DFT results

formula; case; theory; remark; result
zircon-type HfO₄Si; vanadium on the hafnium site, spin magnetic moments of 1 and 2 μB in charge states 0 and -1, respectively; HISS; such values missed their lab check; "vertical emission energy if radiative (electron capture at charge 0) 4.16 eV; vertical photoionization energy (electron release from charge -1) 6.78 eV; vertical emission energy if radiative (hole capture at charge -1) 1.43 eV; vertical photoionization energy (hole release from charge 0) 4.05 eV"
reaction Al(iPr-amd)(CH3)* → Al(iPr-amd)* + CH3* on Co(0001); iPr-amd: N,N'-diisopropylacetamidinate; harmonic transition-state theory on r2SCAN+rVV10//rev-vdW-DF2; "the same calculation in rev-vdW-DF2 missed its lab check on barriers; its magnetic state may differ from rev-vdW-DF2's"; "log10 of the forward rate constant in s⁻¹ (200 °C) -3.5; log10 of the forward rate constant in s⁻¹ (300 °C) -0.8; log10 of the forward rate constant in s⁻¹ (400 °C) 1.2; log10 of the backward rate constant in s⁻¹ (300 °C, per site at unit coverages) -4.6"
amorphous In-Zn-O with In:Zn = 5:1; "O atom (bonded to 3 In; 3.88 Å from the defect) at an O vacancy holding one H (charge -1; as H on metal; the missing O was bonded to 4 In; nearest metals In at 2.0 Å, In at 2.2 Å, In at 2.3 Å, In at 2.4 Å and Zn at 3.3 Å)"; HSE06 on r2SCAN geometries; "such values missed their lab check; a learned potential made the glass; it may ionize in a larger cell; metals trap two of the electrons, and in HSE06 such forms are almost never as stable as charge +1"; quadrupole coupling C_Q of ¹⁷O 5.45 MHz
AlN; Mn_Al center, charge 0, spin 2, about C3v symmetry, nucleus: Al with 4 N at 1.89 to 1.92 Å, 4.93 Å from the atom with the most spin; DD-PBE0 on HSE06 geometries; -; "quadrupole coupling eQVzz/h of ²⁷Al 2.79 MHz; net spin on the atom (in its Voronoi cell) 0.000 electrons"
clean InAs (110) facet; "reaction GeH4(g) → GeH3* + H* (dissociative adsorption; GeH3 goes to the In atom and H to the As atom) at two bonded surface atoms (bare In and bare As), slab model with a 1.57 nm² lateral cell"; ωB97M-V//r2SCAN+rVV10; r2SCAN+rVV10 missed its lab check on barriers; "activation barrier (from the adsorbed state) 1.59 eV; transition-state energy (relative to the separated reactants) 1.22 eV; reverse barrier 1.43 eV; overall barrier (largest rise from any state to a later one) 1.59 eV"
reaction Rh(acac)(cod)* → Rh(cyclo[CH2CH2CHCHCH2CHCHCH])(acac)* + H* on Rh(211) precovered with 11.2 B per nm²; 1.78 nm² cell, acac: acetylacetonate, cod: 1,5-cyclooctadiene; RPBE//rev-vdW-DF2; the barrier may be far too high, as the path may not begin at the reactant's lowest pose; energy of the transition state relative to the gas-phase reactant 1.60 eV
amorphous In-Ga-Zn oxide (In:Ga:Zn = 3:2:1); "Zn atom (bonded to 4 O; to 5 O without the defect; 2.50 Å from the defect) at an O vacancy with one H 2.3 Å away (charge -1; as H on metal; the missing O was bonded to 2 In and 2 Ga; the metals nearest to the vacant site are In at 1.8 Å, Ga at 2.2 Å, In at 2.4 Å, Ga at 2.4 Å and In at 2.8 Å)"; HSE06 on r2SCAN geometries; "such values missed their lab check; a learned potential made the glass; metals trap two of the electrons, and in HSE06 such forms are almost never as stable as charge +1"; quadrupole coupling C_Q of ⁶⁷Zn 19.4 MHz
monoclinic O₂Zr; Cl_O–V_O pair, charge 0, spin 1/2, on the O site with 3 Zr at a mean 2.09 Å and the O site with 3 Zr at a mean 2.09 Å, about C1 symmetry, nucleus: Zr with 7 O at 2.06 to 2.25 Å, 3.36 Å from the atom with the most spin; DD-PBE0 on HSE06 geometries; -; net spin on the atom (in its Voronoi cell) 0.020 electrons